compound  space group  case  functional  remark  result
Li2BaCaP2  P-3m1  -  HSE  -  unit-cell edge length a 4.407 Å; c-axis lattice parameter 7.826 Å; ρ 3.195 g/cc; mean nearest-neighbor separation 2.754 Å; shortest interatomic distance 2.558 Å
MgIn2  C2/c  (001) surface, 13.7 Å film  SevenNet-l3i5 (machine-learned potential)  doubtful  surface energy per unit area 0.37 J m⁻²
(10-10) Ta5Mo surface  P-3m1  t_film = 12.0 Å  r²SCAN  -  work function Φ 3.80 eV
CdO  -  (101) film, about 10 Å thick, with Mg for the outermost Cd  r²SCAN  -  theoretical minimum vertical band gap 1.360 eV
(100) GdCuOSe surface  P4/nmm  t_film = 3.9 Å  GGA-PBEsol  -  surface energy per unit area 0.75 J m⁻²
Sr2Pd4P3  I-4m2  Cl_P (4-fold site), substituted fraction x = 1/15  GGA-PBEsol  -  density of states N(E) averaged over approximately E_F ± 0.4 eV 0.403 states/eV per atom
Pd3Tl2S2  R-3m  N_i^×, 28-atom supercell, referenced to the pure elements  PET-OMAD-S (machine-learned potential)  -  formation energy E_f 2.35 eV
Mg2Cd2AsSe2I  P1  -  PET-OMat-S (machine-learned potential)  -  Voigt–Reuss–Hill shear modulus 13.65 GPa; Hill Young's modulus E_H 36.23 GPa; maximum zone-centre phonon frequency ω_max of the modelled cell 294.1 cm-1; Cd4AsSe2I–Mg4AsSe2I mixing energy (I-4 endmembers as reference) -8.195 meV per atom; ν_H 0.327; isotropic aggregate V_P 3.534 km/s
TaNb2CrN2  P4/nmm  Mn substituting for Cr, 1 in 8  r2SCAN+rVV10  -  density of states N(E) averaged over approximately E_F ± 0.4 eV 0.495 states/eV per atom
HfCo2Al5  I4/mmm  -  r2SCAN+rVV10  -  density of states N(E) averaged over approximately E_F ± 0.4 eV 0.393 states/eV per atom
(010) Cd4SSe3 surface  C2/m  t_film = 3.9 Å  HSE  -  IP 5.79 eV
BaB2VO6  R-3  Hg_B, substituted fraction x = 1/8  WC  -  total magnetic moment per cell 3 μB; maximum local spin moment 1.016 μB